Calculated properties

| Compound | Space group | System | Theory | Remark | Result |
|---|---|---|---|---|---|
| TaNi6In | P4/mmm | - | r²SCAN | - | lattice constant a 3.662 Å; lattice constant c 7.315 Å |
| NbN | I41md | (110) surface, 7.1 Å film | HSE | - | electron affinity 2.35 eV |
| L10 FeNi(110) surface | P4/mmm | 10.5 Å film | r²SCAN | doubtful: it includes the strain energy of another functional's geometry | surface energy 2.54 J/m2 |
| Nb8SnAu3C4 | Imm2 | - | PET-OMat-S (machine-learned potential) | - | volume 15.5 Å³/atom |
| CaPtSi | P2_13 | tin replacing silicon, 1 in 16 | GGA-PBEsol | - | substitution energy 0.89 eV |
| A15 Nb3Pt | Pm-3n | W substituting for Pt, 1 in 8 | r²SCAN | - | density of states within about 0.4 eV of the Fermi level 0.931 states/eV per atom |
| Ca2Al2O5 (C2A) | Ima2 | antimony replacing calcium, 1 in 8 | r²SCAN | - | net spin moment of the cell 1 μB |
| rhombohedral trinickel carbide | - | tantalum replacing nickel, 16.7% Ta | r²SCAN+SOC | doubtful: the average over energy may be far from the value at the Fermi level itself, and can even change the other way | density of states within about 0.4 eV of the Fermi level 0.539 states/eV per atom |